Simulation summary

crystal  symmetry  case  theory  maximum distance from Al to its first-shell neighbors [Å]  relative volume change [%]
AlB2P3  Cmcm  at 2 GPa  rev-vdW-DF2  2.282  -7.362